amorphous indium zinc oxide with an atomic In:Zn ratio of 5:1, O atom (bonded to 4 In; 3.04 Å from the defect) at an O vacancy (charge 0; the missing O was bonded to 3 In; nearest metals In at 1.8 Å, In at 1.9 Å, In at 2.4 Å, Zn at 3.0 Å and In at 3.8 Å); LAK on r²SCAN geometries (remark: such values missed their lab check; a learned potential made the glass); ¹⁷O QCC (C_Q) -1.91 MHz
β-Si₃N₄(0001) with 6.0 NH₂/nm² and 6.0 NH/nm², band of the symmetric N-H stretch of weakly hydrogen-bonded NH2 bonded to Si (3 modes per cell) at the reacting site before the step N-H* + Ru(EtCp)(dmpd) → N-Ru(EtCp)* + Hdmpd (dmpd = 2,4-dimethylpentadienyl), 1.5 nm² cell; r²SCAN+rVV10 (remark: such values missed their lab check in r2SCAN+rVV10; rough for a hydrogen-bonded group); anharmonicity-corrected wavenumber (Morse model) 3339 1/cm
C [Fd-3m], S on C's site next to interstitial H, charge 0, spin 1/2, about Cs symmetry, nucleus: C with 4 C at 1.54 to 1.57 Å, 2.8 Å from the atom with the most spin; HSE; ¹³C hyperfine A-tensor eigenvalue closest to zero 17.3 MHz; intermediate-magnitude principal value of the ¹³C hyperfine tensor 18.3 MHz; A(¹³C) principal value (largest in magnitude) 19.5 MHz; core polarisation term of the ¹³C isotropic HFCC 0.98 MHz
silicon carbide [F4̄3m, no. 216], in compression along [111], other stresses relaxed; RPBE; compressive Cauchy stress at a compressive strain of 24% 115.8 GPa; compressive Cauchy stress at a compressive strain of 26% 113.7 GPa; compressive Cauchy stress at a compressive strain of 28% 95.0 GPa
interstitial Sn in organosilicate glass (SiCOH) with a methyl-to-Si ratio of 1, charge +1, Fermi level at mid-gap, mean over cells' lowest sites; PBEsol on r²SCAN geometries (remark: not checked against measurements; the glass is a bond-switching model); dissolution energy relative to bulk Sn 2.92 eV; solution energy relative to a free Sn atom -0.65 eV
hexagonal lanthana [P3̄m1, no. 164], Oᵢ center, net spin 0 μB at charge 0 and 1 μB at charge -1, in a metastable form at charge 0; HSE (remark: a lower electronic state was found; one charge is never the lowest (negative U); one vibration describes it poorly; such values missed their lab check); Huang–Rhys factor in charge state 0, starting from the geometry of charge state -1 48; ħω_eff, charge state q = 0, along the 0/-1 configuration coordinate 59 meV; ħω_eff, charge state q = -1, along the 0/-1 configuration coordinate 17 meV
bare Ta(110), reaction GaMe3 → GaMe2* + Me* (dissociative adsorption), 1.23 nm² cell; r²SCAN+rVV10; difference in zero-point energy between the transition state and the adsorbed state -0.02 eV; change in the transition-state energy on including ZPE, versus separated reactants -0.04 eV; ZPE correction to the adsorption energy of the unreacted adsorbed state -0.02 eV; zero-point energy correction to the reaction energy from the separated reactants to the product -0.03 eV
H-covered buckled-dimer Si₀.₅Ge₀.₅(100)-p(2×2) (6.5 H per nm², starting from the bare surface), 1.23 nm² cell; r²SCAN+rVV10 (remark: from a provisional projection; one random arrangement of the alloy); mean ICOHP before surface modification of the Si–Ge and Si–Si backbonds that stay unbroken (surface Si that binds 1 of the added H atoms) -5.56 eV; avg. ICOHP of intact Si–Ge/Si–Si back bonds, after modification, surface Si with 1 added H -5.32 eV
one Cl atom replacing one O atom in a-InGaZnO₄ at a reduced density of 4.75 g/cm³, at an O site originally bonded to Ga at 1.83 Å, Zn at 2.00 Å, In at 2.06 Å; HSE06 (relaxed in HSE06) (remark: a learned potential made the glass; not checked against measurements; one site in one model); Fermi level, counted upwards from the conduction band minimum, at which the ion takes two electrons and parts into a neutral O vacancy and a distant ion (charge +1) -0.02 eV
single tin adatom at the B-type step edge, with its triangular microfacet, on rhodium (111); transition-state theory on PBEsol (remark: the same calculation in r2SCAN+rVV10 missed its lab check on barriers; the prefactor is assumed, and may be tenfold off); frequency per pathway of exchange descent at the step edge at 25 °C 91 s⁻¹; frequency per pathway of exchange descent at the step edge at 100 °C 10000 s⁻¹; frequency per pathway of exchange descent at the step edge at 250 °C 2.3e+06 s⁻¹; frequency per pathway of exchange descent at the step edge at 400 °C 4.5e+07 s⁻¹
amorphous gallium zinc oxide with an atomic Ga:Zn ratio of 1:2, Ga atom (neighbours O at 1.84, 1.86 and 1.91 Å; H at 1.58 Å; nearest metal Zn at 2.96 Å; 1.58 Å from the defect) at an O vacancy holding one H (charge +1; as H on metal; the missing O was bonded to 1 Ga and 3 Zn; nearest metals Ga at 1.7 Å, Zn at 2.2 Å, Zn at 2.3 Å, Zn at 2.6 Å and Zn at 3.4 Å); HSE06 on r²SCAN geometries (remark: such values missed their lab check; a learned potential made the glass; the sign means little, as η is near 1); ⁷¹Ga quadrupole coupling constant (C_Q) 19.0 MHz; quadrupole asymmetry parameter η 0.96
sinoite (disilicon dinitride oxide), Al_Si-Hᵢ, in its lowest form at each charge; HSEsol (remark: the supercell may bias an open shell's anisotropy; not checked against measurements); lowest principal elastic dipole moment at charge +1 and EF = Ev (positive sign: defect expands the lattice) 0.0 eV; intermediate principal double-force moment of the defect (elastic dipole, positive = expansive), charge +1, Fermi level at the top of the valence band 0.9 eV; elastic dipole tensor, max. principal value (q = +1, EF at VBM, > 0 for expansion) 3.7 eV
the reaction CH3CH(CH3)OH* → CH3C(CH3)OH* + H* on Ir(111) precovered with 2.9 CH2CHCH2 per nm², 1.03 nm² cell; r²SCAN+rVV10//rev-vdW-DF2 (remark: the same calculation in rev-vdW-DF2 missed its lab check on clean surfaces' barriers; the layer rearranges into a higher form than its reference, and a lower one may exist); activation barrier relative to the adsorbed reactant 1.04 eV; transition-state level on the energy profile, with the gas-phase reactant as zero 0.32 eV; coverage-induced shift of the transition-state energy from its clean-surface value, both relative to the gas phase 0.55 eV
C on O's site with added H near the interface of amorphous Al2O3 on β-Ga2O3(-201), 3.4 Å into the β-Ga2O3 from interface 1; HSE (remark: one site in one model; the passivant doesn't stay bonded at the defect); spin-only total magnetic moment of the supercell, charge state +5 0.00 μ_B
copper [Fm3̄m, no. 225], freestanding (111) thin film (t = 3.1 nm), 15 atomic layers, with 9 O atoms/nm² adsorbed in an ordered layer on the top face, 300 K, current along [10-1], by projection on atomic spheres; r²SCAN (remark: magnetic here, unlike the bulk, perhaps spuriously; functionals differ widely on its moments); fraction of the ballistic conductance carried by layer 6 from the top 6.7 %; fraction of the ballistic conductance carried by layer 7 from the top 6.6 %; fraction of the ballistic conductance carried by layer 8 from the top 6.7 %; fraction of the ballistic conductance carried by layer 9 from the top 6.7 %; fraction of the ballistic conductance carried by layer 10 from the top 6.6 %; fraction of the ballistic conductance carried by layer 11 from the top 6.7 %
Al transport along the (112̄3)/[11̄00] symmetric tilt grain boundary in hexagonal close-packed Ru; r²SCAN (remark: this method missed its lab check); Em of the Al–vacancy complex on Ru sites, ∥ [11̄00] 1.31 eV; Em of the Al–vacancy complex on Ru sites, ∥ [112̄2̄] 1.45 eV; activation energy for migration of the Al interstitial or interstitialcy along [11̄00] 0.56 eV; activation energy for migration of the Al interstitial or interstitialcy along [112̄2̄] 1.10 eV
clean GaAs(110) surface after uptake of 4.4 H atoms/nm², removal of one surface atom as GaH(g), 1.35 nm² cell; RPBE//r²SCAN+rVV10 (remark: not checked against measurements; an upper bound); energy of removal at the most favourable site found, using surface ligands where any are needed 3.08 eV
HfO2 [Pca21], F on O's site next to Y on Hf's site, charge +1, spin 1/2, on the O site with 3 Hf at a mean 2.10 Å, about C1 symmetry, nucleus: Hf with 7 O at 2.03 to 2.28 Å, 4.54 Å from the atom with the most spin; DD-PBE0 on HSE06 geometries (remark: the electron may be partly the host's own); integrated spin magnetization in the atom's Voronoi volume 0.001 electrons
amorphous indium gallium oxide with an atomic In:Ga ratio of 3:1, In atom (bonded to 5 O; 2.70 Å from the defect) at an O vacancy (charge 0; the missing O was bonded to 3 In and 1 Ga; nearest metals In at 1.8 Å, In at 2.0 Å, Ga at 2.1 Å, In at 2.7 Å and Ga at 3.7 Å); r²SCAN (remark: not checked against measurements; a learned potential made the glass; it may ionize in a larger cell; with the core hole its sign may differ); ΔEB(In 1s, initial state) with respect to the pristine-film In average 0.45 eV; defect-induced initial-state shift in the In 1s binding energy of the same atom 0.21 eV
amorphous Ga-Zn oxide (Ga:Zn = 1:5), Zn atom (bonded to 4 O; 3.77 Å from the defect) at an O vacancy holding two H (charge +2; as one H on metal and a hydroxyl; the missing O was bonded to 4 Zn; nearest metals Zn at 1.9 Å, Zn at 1.9 Å, Zn at 2.3 Å, Zn at 2.9 Å and Zn at 3.1 Å); LAK on r²SCAN geometries (remark: such values missed their lab check; a learned potential made the glass; the sign means little, as η is near 1); C_Q (e²qQ/h) of ⁶⁷Zn 18.5 MHz
Ru(EtCp)2 adsorbed on fluorinated rutile TiO2(110), with 5.2 terminal F and 5.2 bridging F per nm², coverage 0.87 per nm², intact; rev-vdW-DF2//r²SCAN+rVV10 (remark: not checked against measurements; the gap nearly closes, so it's sensitive to the cell and method; depends on the slab's thickness; the surface is metastable, as it has a lower form); ΔE_ads (negative means binding) -1.24 eV
amorphous gallium zinc oxide with an atomic Ga:Zn ratio of 5:1, Ga atom (bonded to 4 O; 3.39 Å from the defect) at an O vacancy holding one H (charge +1; as H on metal; the missing O was bonded to 3 Ga; nearest metals Ga at 1.7 Å, Ga at 2.3 Å, Ga at 2.5 Å, Ga at 2.9 Å and Ga at 3.3 Å); r²SCAN (remark: not checked against measurements; a learned potential made the glass; without the cell's charged background, about 0.2 eV higher per unit of positive charge; with the core hole its sign may differ); ΔEB(Ga 1s, initial state) with respect to the pristine-film Ga average -0.01 eV; defect-induced initial-state shift in the Ga 1s binding energy of the same atom -0.04 eV
amorphous indium zinc oxide with an atomic In:Zn ratio of 1:1, O atom (bonded to 4 In; 3.80 Å from the defect) at interstitial H (charge +1; as a hydroxyl; nearest metals Zn at 2.5 Å, In at 2.6 Å, In at 2.6 Å, In at 2.7 Å and In at 3.1 Å); HSE06 on r²SCAN geometries (remark: such values missed their lab check; a learned potential made the glass; includes a lasting rearrangement of the glass); ¹⁷O QCC (C_Q) 2.74 MHz
MgCp2 adsorbed on W(110), with half a layer of O in threefold hollows (2×1), coverage 0.88 per nm², intact; r²SCAN+rVV10 (remark: partly dissociated, with a bond stretched by over 18%); shortest adsorbate–surface C–W distance 2.38 Å; shortest adsorbate–surface Mg–O distance 2.06 Å; shortest adsorbate–surface H–W distance 2.13 Å; largest change in Mg-C bond length on adsorption 1.297 Å; maximum change in C–C bond length upon adsorption -0.052 Å; largest change in C-H bond length on adsorption 0.030 Å